Q: What does rev-vdW-DF2 give for the surface step Al(CH₃)Cl₂* → AlCl₂* + CH₃* on Al-terminated ZrAl₃(110) with the D0₂₃ structure (remark: this method puts whole depositions too far uphill)?
A: The reaction energy with each species adsorbed separately is 0.34 eV.

Task: estimate the r²SCAN+rVV10//rev-vdW-DF2 result for bromine loss from adsorbed MoOBr$_2$ (MoOBr$_2$* → MoOBr* + Br*) on the Mo/Si-terminated (110) slab of tetragonal MoSi$_2$ (remark: this method puts whole depositions too far uphill).
Answer: reaction energy with each species adsorbed separately 0.19 eV

Task: estimate the r²SCAN+rVV10 result for the reaction Si-C + HCl → Si-Cl + H-C of one molecule with one Si-C bond in hydrogenated amorphous silicon carbonitride (SiCN:H) with 21% H (modelled as Si46N32C26H28) (mean over 2 typical bonds) (remark: this method missed its lab check on reaction energies; the glass is a bond-switching model; this glass's gap and easiest reactions may be those of defects; many such bonds gave no path).
Answer: reaction energy relative to the gas-phase molecule and the pristine glass (negative = exothermic) -0.55 eV

Q: What does RPBE//rev-vdW-DF2 give for the elementary step Al(CH₃CH(CH₂)CH₃)2* + RuF₅* → Al(CH₃CH(CH₂)CH₃)2F* + RuF₄* on RuAl(110) with mixed Al/Ru termination (remark: this method puts whole depositions too far uphill)?
A: The reaction energy with each species adsorbed separately is -1.42 eV.

Q: What does RPBE//rev-vdW-DF2 give for the reaction Ta(CH3O)2(NH2)* + H* → Ta(CH3O)(NH2)* + CH3OH* on N-terminated ε-TaN(10-11) (remark: this method puts whole depositions too far uphill)?
A: The reaction energy with each species adsorbed separately is 1.12 eV.

Task: estimate the HSE06-D3(BJ)//r²SCAN+rVV10 result for the reaction CH3* + H* → CH4(g) (recombinative desorption) at two top atoms that face each other across a trough (In-CH3 and As-H) on otherwise adsorbate-free InAs(110) surface (periodic surface cell, 1.57 nm²) (remark: not checked against measurements).
Answer: reaction energy to the separated products -0.77 eV, reaction energy, final state = products on the surface before desorption -1.01 eV and energy needed to release the adsorbed product into the gas phase 0.24 eV

Q: What does r²SCAN on r²SCAN+rVV10 geometries give for the reaction Si-H + HBr → Si-Br + H2 of one molecule with one Si-H bond in a-SiC:H with 42 at.% H (modeled as Si$_{40}$C$_{44}$H$_{60}$) (average of 3 typical bonds) (remark: the same calculation in r2SCAN+rVV10 missed its lab check on reaction energies; the glass is a bond-switching model; at some sites it includes a lasting rearrangement of the glass)?
A: The reaction energy (relative to the gas-phase molecule and pristine glass, by-product in the gas phase, negative if exothermic) is 0.12 eV.

Q: What does rev-vdW-DF2 give for Ni(tmeda)Cl₂(ads) + AlCl₃(ads) → Ni(tmeda)Cl(ads) + AlCl₄(ads) on NiAl(100) with Al termination (tmeda: tetramethylethylenediamine) (remark: this method puts whole depositions too far uphill)?
A: The reaction energy with each species adsorbed separately is 0.08 eV.